| compound | symmetry | theory | volume per atom [Å³/atom] |
|---|---|---|---|
| Bi3PSc4 | No. 65 | PBEsol | 24.0 |